Mo2Ta3W3 (No. 2), neutral Mo-on-Ta antisite defect (next to 8 W), 32 atoms per supercell | HSE06 | electronic density of states near the Fermi level (within about 0.4 eV): 0.405 states/eV per atom
Rh3Cu (P-6m2) | LDA | electronic density of states near the Fermi level (within about 0.2 eV): 1.471 states/eV per atom | ⟨v_F⟩: 3.131 10⁵ m/s